Calculated properties

VSiTe (space group P4/nmm, #129), two-dimensional (2D) nanosheet, 3-layer stack; rMS-RPBEl; work function Φ: 4.37 eV
Au2Cu (space group Pnma), (010) surface, 4.0 Å film; WC (remark: doubtful: it includes the strain energy of another functional's geometry); specific surface energy: 1.64 J/m^2
Ag5Cu3 (space group R3m, #160), (11-20) surface plane, film 4.2 angstroms in thickness; EAM (force field); specific surface energy: 1.12 J/m^2
Mg2AgGaSe4 (space group I-42m, #121); MS2 (remark: doubtful: it includes the strain energy of another functional's geometry); E_form: -0.88 eV/atom
Mg3In2Ga (space group Cmmm, #65); DFT-r2SCAN; E_form: -0.12 eV/atom
D022 NbAl3 (space group I4/mmm), Au substituting for Nb, 1 in 9; r²SCAN+SOC; substitution energy E_sub: 2.44 eV
Cs2BiF6 (space group Fm-3m, #225), (111) surface plane, film 21.5 angstroms in thickness; DFT-HSE06 (remark: doubtful: the average over energy may be far from the value at the Fermi level itself, and can even change the other way); DOS within ~0.2 eV of E_F: 0.521 states/eV per atom
Sc6Te2Se (space group C2/m, #12), neutral Sc vacancy (next to 2 Se), supercell size: 27 atoms; rev-vdW-DF2; DOS within ~0.4 eV of E_F: 0.925 states/eV per atom